| compound | space group | method | result |
|---|---|---|---|
| Sn2N2BrI | Pmm2 | rev-vdW-DF2 | lowest zone-center optical phonon frequency (negative if imaginary) 43.07 cm-1 |
| rubidium aluminum phosphide (RbAlP) | C2/m | PET-MAD-S 1.6 (machine-learned potential) | lowest zone-center optical phonon frequency (negative if imaginary) 63.85 cm-1 |
| SnZn2SiO6 | R3 | PBEsol | lowest zone-center optical phonon frequency (negative if imaginary) 109.9 cm-1; average ε_∞ 4.512; isotropically averaged refractive index n(λ → ∞) 2.124; birefringence Δn (n_e − n_o) -0.032 |
| LiScO2 | R-3m | SevenNet-l3i5 (machine-learned potential) | lowest zone-center optical phonon frequency (negative if imaginary) -138.4 cm-1 |